Calculated properties

Cu₂FeSiS₄ in I4̄2m, temp. 600 K by r2SCAN -> median free path ℓ of the phonons that carry heat 74 nm, median group velocity of heat-carrying phonons 2.8 km/s, median phonon scattering time for heat-carrying modes 18 ps
Mg₄P₆ON₁₂ in I4̄3m by r2SCAN -> static k value 7.5